Computed values

Task: estimate the r²SCAN+rVV10 result for the reaction EtOH → C2H5O* + H* (by C-H scission; EtOH = ethanol) on clean Ru(0001) (1.01 nm² supercell) (remark: this method missed its lab check on barriers).
Answer: reaction barrier from the adsorbed state 0.56 eV and E$_{TS}$ relative to the separated reactants -0.45 eV